Al4As3N (Pm-3m); PW91 (remark: doubtful: it includes the strain energy of another functional's geometry); excess enthalpy over a mechanical mixture of Fm-3m AlN and Fm-3m AlAs 484.4 meV per atom